DFT results

formula, system, functional, remark, result
"MeOH adsorbed on Ge(110), with one H on each top Ge atom", "not dissociated, surface concentration 0.74E14 cm-2", r2SCAN+rVV10, -, net Bader charge on the adsorbate -0.01 e; vacuum level shift on adsorption -0.08 eV
CH₃CH₂C* on Ir(100), -, rev-vdW-DF2, -, net Bader charge on the adsorbate -0.32 e; work function change on adsorption (one adsorbate per 1.19 nm²) -0.43 eV; highest harmonic wavenumber of the adsorbate 3016 cm-1
Rh(C2H4)Cp adsorbed on Rh(100), -, rev-vdW-DF2, "a bond is so stretched that an adsorbate may be little more than its pieces; a pose with a barely broken bond is lower; some starts fell apart, so it may be short-lived", net Bader charge on the adsorbate -0.37 e; work function change on adsorption (one adsorbate per 1.16 nm²) -1.04 eV; highest harmonic wavenumber of the adsorbate 3103 cm-1
"SiH3(NMe2) adsorbed on fluorinated hexagonal La2O3(0001), with 15.0 F per nm²", "not dissociated, surface concentration 0.83E14 cm-2", r2SCAN+rVV10, "one of several forms of this termination; the surface is metastable, as it has a lower form", net Bader charge on the adsorbate 0.09 e; vacuum level shift on adsorption -0.62 eV